Computed values

the reaction NbCp2* → Nb(Cp)* + (Cp)* on Si-terminated NbSi2(10-12) was studied in rev-vdW-DF2, where its Nb-C distance in the transition state (breaking bond) equals 3.03 Å, its magnitude of the transition state's imaginary frequency (rigid slab) equals 104 cm-1, its net Bader charge on the adsorbate in the transition state equals 0.02 e and its zero-point correction to the forward barrier equals 0.01 eV. Ru(PF3)4* dissociation to Ru(PF3)3* + PF3* over the Ru/Si-terminated CsCl-type RuSi(110) slab was studied in rev-vdW-DF2 (remark: this method missed its lab check; the saddle has no imaginary mode on a rigid slab), where its activation barrier from the adsorbed reactant equals 0.01 eV. Within DD-PBE0 on HSE06 geometries, a B_Ge center in quartz-type GeO2 (charge 0, spin 1/2, about C1 symmetry, nucleus: Ge with 4 O at 1.74 Å, 4.43 Å from the atom with the most spin) (remark: the isotropic part lacks core polarization) is found to have an isotropic ⁷³Ge hyperfine coupling a of 0.74 MHz and an axial ⁷³Ge hyperfine coupling b (A∥ = a + 2b) of -0.01 MHz. a shorted capacitor of polar (Pca21) Hf0.5Zr0.5O2 (111) between V(111) electrodes (6 cation planes thick, ordered alloy, bcc V strained to fit the film, abrupt single-domain model, polarization counted from cubic fluorite) was studied in r2SCAN+rVV10 (remark: not checked against measurements), where its lower principal strain of the electrode to fit the film (positive if tensile) equals -2.2 % and its higher principal strain of the electrode to fit the film (positive if tensile) equals 0.4 %. Within DD-PBE0 on HSE06 geometries, a Fe_Si center in 4H-SiC (4H polytype, charge -1, spin 5/2, on the hexagonal site of Si, about C3v symmetry, nucleus: Si with 4 C at 1.84 to 1.90 Å, 3.08 Å from the atom with the most spin, mean of 6 alike) is found to have a net spin on the atom (in its Voronoi cell) of 0.024 electrons. Within r2SCAN+rVV10, Pca2₁ ZrO2 with 6.25% Al on cation sites, compensated by vacancies on 1.56% of O sites ((001) layer under equibiaxial strain of -2%, one Zr30Al2O63 special quasi-random cell, domain-wall-free polarization reversal through the tetragonal phase) is found to have a mean travel of the anions relative to the cations of 0.504 Å and an effective charge of an anion over its travel of -2.06 e. Within HSE06 on r2SCAN geometries, copper interstitial in amorphous Si2N2O (averaged over cells with only the lowest-energy site of each counted) (remark: not checked against measurements; a learned potential made the glass; the guest binds to a flaw of the glass in some cells; inside a band) is found to have a transition level above valence band (+2/+1) of -0.12 eV. an isolated pair of neutral B and Rb atoms (lowest electronic state found, positive if the Rb end is positive) was studied in scalar-relativistic r2SCAN, where its dipole moment (0.125 Å apart) equals 0.72 D, its dipole moment (0.15 Å apart) equals 0.59 D, its dipole moment (0.2 Å apart) equals 0.49 D, its dipole moment (0.25 Å apart) equals 0.52 D, its dipole moment (0.3 Å apart) equals -0.37 D and its dipole moment (0.35 Å apart) equals -0.93 D. interstitial H at the coincidence interface of tetragonal MoSi2(110) with Ti(0001) (Γ = 1/0.71 atoms/nm², 4:9 interface supercell, twisted by 0.1°, Ti lattice strained 2.8% and 2.5%) was studied in DFT (r2SCAN) (remark: not checked against measurements; an idealized interface, with no sites tried inside the Ti), where its segregation energy from an interstitial site in bulk MoSi2 (negative if bound) (most stable site) equals -1.94 eV. The reaction iPrOH → C3H7O* + H* (by C-H scission; iPrOH = isopropanol) on bare Ru(0001) (1.01 nm² cell, gas at 10 Pa) was studied in transition-state theory on r2SCAN+rVV10 (remark: this method missed its lab check on sticking probabilities; assumes that the H is carried off), where its log10 of the net rate per site in s⁻¹, ignoring competing reactions (150 °C) equals 4.5, its log10 of the net rate per site in s⁻¹, ignoring competing reactions (250 °C) equals 4.4, its log10 of the net rate per site in s⁻¹, ignoring competing reactions (350 °C) equals 4.1 and its log10 of the net rate per site in s⁻¹, ignoring competing reactions (450 °C) equals 3.7. Within HSE06 on r2SCAN geometries, a Ga atom (bonded to 5 O; 2.67 Å from the defect) at interstitial H (charge +1; as a hydroxyl; nearest metals In at 2.5 Å, Zn at 2.5 Å, Zn at 2.5 Å, Ga at 2.7 Å and Ga at 3.0 Å) in amorphous In-Ga-Zn oxide (In:Ga:Zn = 3:1:2) (remark: such values missed their lab check; a learned potential made the glass) is found to have a quadrupole coupling C_Q of ⁷¹Ga of 24.5 MHz. adsorbed ethanol on the bare (111) surface of aluminum (molecularly adsorbed at 0.91 per nm²) was studied in vdW-DF2 (remark: the same calculation in r2SCAN+rVV10 missed its lab check), where its adsorption energy (negative if bound) equals -0.41 eV.